Q: What does r²SCAN+rVV10 with HSE06 band edges give for orthorhombic KAuO2 (011)/tetragonal CuBS2 (110)?
A: The valence-band offset (film minus the substrate) is -1.49 eV and the conduction-band offset (film minus the substrate) is -1.32 eV.